## Al2NP [R3m], (11-20) surface, 5.2 Å film
DFT-HSE06 results
calculated smallest direct gap: 1.662 eV

## MgAl2N2 [R-3m], (11-20) surface, 6.1 Å film
DFT-PBE results
mean distance to the nearest neighbour: 1.909 Å
distance between the film's outermost nuclei: 4.450 Å
shortest distance between two atoms: 1.818 Å

## Cd4S2TeSe [Pm]
Stillinger-Weber (force field) results
bulk modulus: 54 GPa

## InAlS₃ [R3c]
DFT-PBEsol results
static dielectric constant: 18.1